Computed values

non-crystalline InGaZnO4 formed by cooling at 270 kelvin per picosecond, Zn atom (bonded to 4 O; 3.34 Å from the defect) at interstitial H (charge -1; as H on metal; nearest metals Zn at 1.6 Å, Ga at 2.4 Å, Ga at 2.6 Å, Zn at 3.3 Å and Zn at 3.4 Å)
functional: r²SCAN
remark: such values missed their lab check; a learned potential made the glass; usually not the lowest form at this charge; includes a lasting rearrangement of the glass
zinc-67 quadrupolar coupling C_Q: 28.7 MHz
asymmetry parameter η of the electric field gradient tensor: 0.34

amorphous phase of In-Ga-Zn-O with 1:1:4 cation stoichiometry, Zn atom (bonded to 4 O; 3.29 Å from the defect) at interstitial H (charge +1; as a hydroxyl; nearest metals Zn at 2.3 Å, Ga at 2.4 Å, Ga at 2.7 Å, Zn at 2.8 Å and Zn at 3.2 Å)
functional: LAK on r2SCAN geometries
remark: such values missed their lab check; a learned potential made the glass; includes a lasting rearrangement of the glass
zinc-67 quadrupolar coupling C_Q: 40.2 MHz